Calculations on La6ZnSn2 (space group P-62m) with r²SCAN yield a saturation magnetisation μ_0M_s of 0.090 T and a spin polarization ratio at the Fermi level of 53 %.
With r²SCAN, we obtain for WPdPt (space group Imm2) an electronic density of states at the Fermi level N(E_F) of 0.53 per eV per atom.
With r²SCAN, we obtain for CaYSi4 (space group I-4m2) a (ρλ)_max (worst transport axis) of 29.1 ×10⁻¹⁶ Ω m².
With r²SCAN, we obtain for Sc5Sn2Sb (space group I4/mcm) a net spin moment of 0.30 Bohr magnetons per atom.
With r²SCAN, we obtain for La2Au3Ge (space group Pmm2) a Bader volume averaged over La sites of 21.7 Å3, a Bader volume averaged over Au sites of 26.1 Å3 and a Bader volume averaged over Ge sites of 22.4 Å3.
With r²SCAN, we obtain for Sr2Zn2Ga (space group C2/c) a bandwidth of hyperbolic dispersion of 0.00 eV and an absorptive part ε_2 of the interband dielectric function averaged from 800 to 2500 nm of 44.
Calculations on La2Fe3Al9 (space group C2/c) with r²SCAN yield a magnetic moment at the La site of -0.03 Bohr magnetons.
Calculations on C20H23N3O7 (space group P1) with r2SCAN+rVV10 yield a conduction-band effective mass of 5.80 mₑ.